DFT results

We ran HSE on Ho2CP2O2 in C2/m and found that its net spin moment is 1.14 μ_B/atom.